Calculated properties

Be2 Cd1 S4 Zn1 (#156) / AM05 / ε∞ (isotropic average) 5.740 / orientationally averaged refractive index in the long-wavelength limit 2.396 / birefringence (ne − no) 0.106
Ba1 Ca1 O6 Sr1 W1 (#8) / AM05 / ε∞ (isotropic average) 4.414 / orientationally averaged refractive index in the long-wavelength limit 2.101
Au3 Cs1 Rb2 Sb2 (#166), lattice parameters set to CsRb₂Au₃As₂ values / PBEsol (remark: doubtful) / ε∞ (isotropic average) 10.61 / orientationally averaged refractive index in the long-wavelength limit 3.258
Bi2 Ca1 O3 S1 (#8) / r2SCAN / ε∞ (isotropic average) 4.781 / orientationally averaged refractive index in the long-wavelength limit 2.187
Cl6 I1 Na1 (#148) / PBEsol / ε∞ (isotropic average) 3.860 / orientationally averaged refractive index in the long-wavelength limit 1.965 / birefringence (ne − no) -0.035
Br1 Cl4 I1 Rb2 Se1 (#107) / PBEsol / ε∞ (isotropic average) 4.299 / orientationally averaged refractive index in the long-wavelength limit 2.073
Ba1 Ca5 O18 Sr2 Ta4 (#174) / r2SCAN / ε∞ (isotropic average) 3.434 / orientationally averaged refractive index in the long-wavelength limit 1.853 / birefringence (ne − no) -0.123
Ba1 S3 (#41) / PBEsol (remark: doubtful) / ε∞ (isotropic average) 5.416 / orientationally averaged refractive index in the long-wavelength limit 2.327
CaPb4Se5 (I4/m) / PBEsol (remark: doubtful) / ε∞ (isotropic average) 16.41 / orientationally averaged refractive index in the long-wavelength limit 4.051
Li1 O1 Rb1 (#129) / PBEsol (remark: doubtful) / ε∞ (isotropic average) 4.115 / orientationally averaged refractive index in the long-wavelength limit 2.029
cubic CaIn₂S₄ / r2SCAN+D3(BJ)-ATM / ε∞ (isotropic average) 5.417 / orientationally averaged refractive index in the long-wavelength limit 2.328 / birefringence (ne − no) 0.000
Ba2 F8 Sn1 (#12) / PBEsol / ε∞ (isotropic average) 2.271 / orientationally averaged refractive index in the long-wavelength limit 1.507
Cl6 Cs1 I1 (#166) / PBEsol / ε∞ (isotropic average) 3.926 / orientationally averaged refractive index in the long-wavelength limit 1.981 / birefringence (ne − no) 0.153
LiTaO3 (P-1) / r2SCAN+D3(BJ) / ε∞ (isotropic average) 3.647 / orientationally averaged refractive index in the long-wavelength limit 1.910; vs measured: LiTaO3 (R3c): electronic permittivity 4.497 (single crystal, in the basal plane, 300 K, polarized infrared reflectivity), refractive index 2.18 (at 633 nm, zero field)
CsKLi4AsP (Pmm2) / PBEsol (remark: doubtful) / ε∞ (isotropic average) 6.262 / orientationally averaged refractive index in the long-wavelength limit 2.502
As2 Ba3 Br3 P1 Sr3 (#8) / GAM / ε∞ (isotropic average) 5.751 / orientationally averaged refractive index in the long-wavelength limit 2.398
Ag2 Ba1 F8 (#97) / r2SCAN / ε∞ (isotropic average) 2.481 / orientationally averaged refractive index in the long-wavelength limit 1.575
Ba1 O3 Pb1 (#148) / PBEsol / ε∞ (isotropic average) 4.958 / orientationally averaged refractive index in the long-wavelength limit 2.227
ordered Mg₀.₂₅Zn₀.₇₅Se (#215) / PBEsol / ε∞ (isotropic average) 6.649 / κl,avg (300 K) 11.72 W/mK / κl,avg (300 K, no isotope scattering) 12.20 W/mK / orientationally averaged refractive index in the long-wavelength limit 2.579 / birefringence (ne − no) 0.000
C6 In1 Lu3 N12 (#146) / PBEsol / ε∞ (isotropic average) 4.000 / orientationally averaged refractive index in the long-wavelength limit 2.000 / birefringence (ne − no) 0.607
Na2TaBiO6 (R3), -1.6% biaxial strain in the (10-10) plane / r2SCAN / ε∞ (isotropic average) 4.994 / orientationally averaged refractive index in the long-wavelength limit 2.235
Mg1 Se3 Zn2 (#36) / PBEsol / ε∞ (isotropic average) 6.268 / orientationally averaged refractive index in the long-wavelength limit 2.503
Al1 In1 Li2 S3 Se1 (#1) / PBEsol / ε∞ (isotropic average) 5.008 / orientationally averaged refractive index in the long-wavelength limit 2.238
Ba1 O3 Sn2 (#15), [001], [010] shear strain component = +2.25% / r2SCAN+D3(BJ)-ATM / ε∞ (isotropic average) 5.401 / orientationally averaged refractive index in the long-wavelength limit 2.324